Simulation summary

tetragonal Fe₂MnGeH (space group P4/mmm, No. 123); DFT (r2SCAN); ΔHf: -0.07 eV atom⁻¹
tetragonal Zn₄Ni₁₅Mo (space group P4/mmm, No. 123); DFT (r2SCAN); ΔHf: -0.10 eV atom⁻¹
K4Tl2S5 (space group P-1); r2SCAN+rVV10; ΔHf: -0.96 eV atom⁻¹
CaYPt4Si4 (space group P4mm); DFT (r2SCAN); ΔHf: -1.09 eV atom⁻¹
Hg2CdO2(SeO4) (space group P-1); DFT (r2SCAN); ΔHf: -0.78 eV atom⁻¹
monoclinic Au₄Ca₂Ba₃ (space group C2/m, No. 12); DFT (r2SCAN); ΔHf: -0.69 eV atom⁻¹
tetragonal GaMnCu₂S₄ (space group I4̄2m, No. 121); DFT (r2SCAN); ΔHf: -0.71 eV atom⁻¹
monoclinic PtRh₃Ni (space group C2/m, No. 12); DFT (r2SCAN); ΔHf: -0.01 eV atom⁻¹